Task: estimate the PET-OMat-S (machine-learned potential) result for TiW4Si10 [I4/mmm].
Answer: shear modulus (Hill average) 144.1 GPa, Young's modulus (Hill average) 346.6 GPa, elastic constant C11 320.8 GPa, elastic constant C12 155.4 GPa, elastic constant C13 94.24 GPa and elastic constant C33 418.1 GPa

Q: What does PBEsol give for Ca2Ag3AuGe2S8 [P2, No. 3]?
A: The formation energy is -0.69 eV per atom.